HSE06 predicts that a neutral missing Sr atom in SrAg2SeTe in P3m1, No. 156 (30-site supercell, all Δμ = 0 relative to the elemental phases) (remark: doubtful: it includes the strain energy of another functional's geometry) has a defect formation enthalpy ΔHf of 5.47 eV.

r2SCAN-L predicts that a neutral missing Pt atom (site 2 of 2) in Pt4PdS8 in R-3m, No. 166 (26-site supercell, all Δμ = 0 relative to the elemental phases) (remark: doubtful: it includes the strain energy of another functional's geometry) has a defect formation enthalpy ΔHf of 1.53 eV.

LDA predicts that a neutral missing In atom (site 3 of 3) in In5GaP4Sb2 in C222, No. 21 (24-site supercell, all Δμ = 0 relative to the elemental phases) (remark: doubtful: it includes the strain energy of another functional's geometry) has a defect formation enthalpy ΔHf of 3.57 eV.

SOGGA gives a neutral Ni-on-Ag antisite defect in NiAgAl2 in P4/mmm, No. 123 (32-site supercell, all Δμ = 0 relative to the elemental phases) (remark: doubtful) a defect formation enthalpy ΔHf of -0.60 eV.

HSE06 gives a neutral Ge-on-Sn antisite defect in SnGe6 in P-1, No. 2 (Ge-rich environment, 28 atoms per supercell) (remark: doubtful: it includes the strain energy of another functional's geometry) a defect formation enthalpy ΔHf of 0.05 eV.

r²SCAN predicts that a neutral Ni-on-P antisite defect in HfNiP in Pnma, No. 62 (24-site supercell, all Δμ = 0 relative to the elemental phases) has a defect formation enthalpy ΔHf of 1.85 eV.

SevenNet-0 (machine-learned potential) gives a neutral missing Ge atom (site 2 of 3) in ordered Sn0.5Ge0.5Te in C2, No. 5 (36-site supercell, all Δμ = 0 relative to the elemental phases) a defect formation enthalpy ΔHf of 0.09 eV.

PBEsol gives a neutral O interstitial in KTaO3 in Pm-3m (40-atom cell, from the pure elements) a defect formation enthalpy ΔHf of 1.78 eV.

r²SCAN predicts that a neutral Mo-on-Ge antisite defect (site 3 of 3) in ordered MoGe0.75Si1.25 in P4mm, No. 99 (48-site supercell, all Δμ = 0 relative to the elemental phases) has a defect formation enthalpy ΔHf of 2.65 eV.

HSE06 predicts that a neutral Mn-on-Mg antisite defect (next to 12 Mg) in Mg14YMn in P-6m2, No. 187 (32-site supercell, all Δμ = 0 relative to the elemental phases) (remark: doubtful: it includes the strain energy of another functional's geometry) has a defect formation enthalpy ΔHf of 0.32 eV.

HSE06 predicts that a neutral P-on-Zn antisite in Ca2AgZn2P3 in P63/mmc (48-atom cell, from the pure elements) (remark: doubtful: it includes the strain energy of another functional's geometry) has a defect formation enthalpy ΔHf of 3.02 eV.

optB88-vdW predicts that a neutral Sb-on-Hf antisite (3-fold site) in Hf3C2Sb in P63/mmc (48-atom cell, from the pure elements) (remark: doubtful: it includes the strain energy of another functional's geometry) has a defect formation enthalpy ΔHf of 5.24 eV.